First-principles data

Task: estimate the HSE12 result for tetragonal cobalt disilicide (space group I4/mcm) (keeping the CoGe₂ lattice).
Answer: near-Fermi-level density of states (DOS, window half-width ≈ 0.4 eV) 0.236 states/eV per atom and frequency of the highest optical mode at Γ in the computed cell 347.7 cm⁻¹

Q: What does optB88-vdW give for orthorhombic HfTe (hafnium telluride) (space group Pnma)?
A: The near-Fermi-level density of states (DOS, window half-width ≈ 0.4 eV) is 0.419 states/eV per atom and the frequency of the highest optical mode at Γ in the computed cell is 168.7 cm⁻¹.

Task: estimate the PBEsol result for monoclinic Zr₄V₃CrGe₄ (zirconium vanadium chromium germanide) (space group C2/m) (at 10 GPa).
Answer: near-Fermi-level density of states (DOS, window half-width ≈ 0.4 eV) 0.486 states/eV per atom

Task: estimate the PBEsol result for CrHfAs2 (space group P-3m1) (-1% biaxial strain in the (0001) plane).
Answer: near-Fermi-level density of states (DOS, window half-width ≈ 0.4 eV) 0.476 states/eV per atom, frequency of the highest optical mode at Γ in the computed cell 267.9 cm⁻¹, maximum spin magnetic moment on a single atom 2.565 μB, ΔE vs. the undeformed cell 1.704 meV/atom and average in-plane stress (σxx + σyy)/2 (tensile > 0) -1.631 GPa

Task: estimate the LDA result for monoclinic Mn₆Bi₃SeS₂ (space group C2/m).
Answer: near-Fermi-level density of states (DOS, window half-width ≈ 0.4 eV) 0.602 states/eV per atom, DOS spin polarization near EF -36.80 % and maximum spin magnetic moment on a single atom 4.205 μB

Task: estimate the LDA result for rhombohedral FeNi₂Te₃ (iron nickel telluride) (space group R-3c).
Answer: near-Fermi-level density of states (DOS, window half-width ≈ 0.4 eV) 1.015 states/eV per atom, DOS spin polarization near EF -32.33 % and maximum spin magnetic moment on a single atom 1.948 μB

Q: What does HSEsol give for orthorhombic Ti-W-Co-Pt compound TiWCoPt (space group Pmmm)?
A: The near-Fermi-level density of states (DOS, window half-width ≈ 0.4 eV) is 0.611 states/eV per atom.

Q: What does rev-vdW-DF2 give for trigonal Pb₅Ge₄Si₃ (space group P3m1)?
A: The near-Fermi-level density of states (DOS, window half-width ≈ 0.4 eV) is 0.307 states/eV per atom.

Task: estimate the PBEsol result for tetragonal NaLaVO₄ (sodium lanthanum vanadium oxide) (space group P4/nmm) (-2.25% [001] uniaxial strain) (remark: not the ground state).
Answer: near-Fermi-level density of states (DOS, window half-width ≈ 0.4 eV) 0.465 states/eV per atom, DOS spin polarization near EF 65.48 %, maximum spin magnetic moment on a single atom 0.548 μB, ΔE vs. the undeformed cell 1.723 meV/atom and tension-positive uniaxial stress -2.049 GPa

Q: What does LDA give for GaP2 (space group Pa-3) (remark: doubtful)?
A: The near-Fermi-level density of states (DOS, window half-width ≈ 0.4 eV) is 0.429 states/eV per atom.

Q: What does PBEsol give for tetragonal ordered Y₃Zn₀.₅Hg₁.₅In (space group I4mm)?
A: The near-Fermi-level density of states (DOS, window half-width ≈ 0.4 eV) is 0.810 states/eV per atom, the Hill shear modulus is 25.53 GPa, the VRH-averaged elastic modulus E is 68.30 GPa, the frequency of the highest optical mode at Γ in the computed cell is 174.3 cm⁻¹, the ΔE_mix vs. P4/mmm Y₃Zn₂In and P4/mmm Y₃Hg₂In is 5.472 meV/atom and the Voigt-Reuss-Hill Poisson ratio ν_VRH is 0.338.

Q: What does r2SCAN give for Sr2Pt2Ga (space group C2/m)?
A: The near-Fermi-level density of states (DOS, window half-width ≈ 0.4 eV) is 0.418 states/eV per atom and the frequency of the highest optical mode at Γ in the computed cell is 205.8 cm⁻¹.

Task: estimate the LDA result for B2 ruthenium aluminide (space group Pm-3m).
Answer: near-Fermi-level density of states (DOS, window half-width ≈ 0.4 eV) 0.753 states/eV per atom

Task: estimate the rev-vdW-DF2 result for tetragonal Ba-Ga compound Ba₅Ga (space group P4/mmm).
Answer: near-Fermi-level density of states (DOS, window half-width ≈ 0.4 eV) 1.289 states/eV per atom

Q: What does PBEsol give for LaNiB2 (space group Amm2)?
A: The near-Fermi-level density of states (DOS, window half-width ≈ 0.4 eV) is 0.587 states/eV per atom, the Hill shear modulus is 48.79 GPa, the VRH-averaged elastic modulus E is 129.2 GPa, the frequency of the highest optical mode at Γ in the computed cell is 999.0 cm⁻¹, the Voigt-Reuss-Hill Poisson ratio ν_VRH is 0.324 and the longitudinal sound speed in the polycrystalline material is 5.554 km/s.

Q: What does LDA give for ZrSe (space group P4/nmm)?
A: The near-Fermi-level density of states (DOS, window half-width ≈ 0.4 eV) is 0.586 states/eV per atom.